formula & system & method & ligand carboxyl O–Ge Wiberg bond order & Wiberg bond order of the Ge–N(ring) bond & Ge–OH Wiberg bond index (min) & max. WBI(Ge–OH) & Ge–OH2 Wiberg bond index \\
\hline
aqueous [Ge(C6H4NO2)(OH)3(H2O)] & distorted octahedral, singlet, ligand bound by 1 carboxyl O and 1 ring N; ligand, in any protonation state: picolinate & ωB97M-V/SMD//B3LYP-D4 with no outer waters & 0.47 & 0.43 & 0.67 & 0.69 & 0.22 \\